We ran HSE06 on the (011) surface of CaGeSiO5 in C2/c (ending in O over 2 O and CaO, from the bulk band edges) and found that its IP is 8.16 eV. We ran HSE06 on the (120) surface of YBO2Te in Cmc2_1, no. 36 (top layer Te (out of YTe), then O, B, Y (out of YTe) and O, from the bulk band edges) and found that its IP is 5.57 eV.